DFT results

According to r²SCAN with semicore states, a Ga atom (bonded to 5 O at 1.84 to 2.15 Å) in amorphous InGaZnO4 (defect-free, quenched sample 7) (remark: such values missed their lab check; a learned potential made the glass) has a ⁷¹Ga C_Q of 15.3 MHz.